Formula & Space group & Case & Method & Result \\
\hline
Y4SeS2 & R-3m & (11-20) surface, 7.7 Å film & BEEF-vdW & DOS within ~0.2 eV of E_F 0.766 states/eV per atom \\
Fe3Pt2Ni5 & #123 & - & DFT-r2SCAN & lowest optical phonon frequency at Γ (imaginary shown as negative) 45.47 1/cm \\